Calculated properties

GeSi5 in #164, [0001] axis strained uniaxially by -1% | Tersoff (force field) | volume: 20.3 Å³ per atom
ErAgIn in #189 | PBEsol | volume: 23.1 Å³ per atom
FeTi2Si2 in #12, under biaxial strain of -1% in the (001) plane | PBEsol | volume: 13.5 Å³ per atom
ZnIn2SnP4 in #38 | r²SCAN | volume: 24.2 Å³ per atom